Simulation summary

Crystal & Space group & Case & Method & Remark & Result \\
\hline
Ba8Ir4CuAu3 & R3m & - & r2SCAN & - & density of states within about 0.4 eV of the Fermi level 0.671 states/eV per atom; energy of mixing from Ba2IrCu and Ba2IrAu in the R3m structure -1.071 meV/atom \\
Ti$_2$Al$_3$ & P4/m, #83 & Ga atom occupying an Al lattice site (Ga$_{Al}$) (next to 6 Al and 6 Ti), 1 out of 24 & r2SCAN & - & density of states within about 0.4 eV of the Fermi level 0.558 states/eV per atom \\
HfZrCN & P3m1, #156 & neutral missing C atom (v$_{C}$) (site 2 of 3), 36-atom supercell & PBEsol & - & density of states within about 0.4 eV of the Fermi level 0.252 states/eV per atom \\
BiNiF$_6$ & R$\bar{3}$, #148 & Pb atom occupying a Bi lattice site (Pb$_{Bi}$), 1 out of 4 & r²SCAN+rVV10 & - & density of states within about 0.4 eV of the Fermi level 0.195 states/eV per atom; spin polarisation near the Fermi level 65.51 %; largest spin moment on one atom 1.211 μB \\
Ge$_6$Si$_5$C$_3$ & Cm, #8 & neutral missing Ge atom (v$_{Ge}$) (site 6 of 6), 28-atom supercell & HISS & - & density of states within about 0.4 eV of the Fermi level 0.038 states/eV per atom \\
infinite-layer SrCuO$_2$ & - & - & HISS & - & density of states within about 0.4 eV of the Fermi level 0.139 states/eV per atom \\
MgHf$_4$S$_8$ & C2/m, #12 & - & vdW-DF3-opt2 & - & density of states within about 0.4 eV of the Fermi level 0.351 states/eV per atom \\
ScHfIrCu & F-43m & Mo substituting for Hf, 1 in 8 & r²SCAN+SOC & - & density of states within about 0.4 eV of the Fermi level 0.616 states/eV per atom \\
Hf$_4$Co$_7$Ge$_6$ & Im$\bar{3}$m, #229 & Nb atom occupying a Co lattice site (Nb$_{Co}$) (6-fold site), 1 out of 14 & r²SCAN+rVV10 & - & density of states within about 0.4 eV of the Fermi level 0.473 states/eV per atom \\
ScAu & Pm-3m & Y substituting for Sc, 1 in 16 & r²SCAN-L & - & density of states within about 0.4 eV of the Fermi level 0.809 states/eV per atom \\
Fr$_2$AgF$_6$ & Fm$\bar{3}$m, #225 & Zn atom occupying an Ag lattice site (Zn$_{Ag}$), 1 out of 4 & HSE06 & doubtful: a missing or small moment may come from starting with too little spin, or none & density of states within about 0.4 eV of the Fermi level 0.313 states/eV per atom \\
NbMo3S3Se5 & Cm & neutral S vacancy (next to 3 Mo), 24-atom cell & rVV10 & - & density of states within about 0.4 eV of the Fermi level 0.424 states/eV per atom \\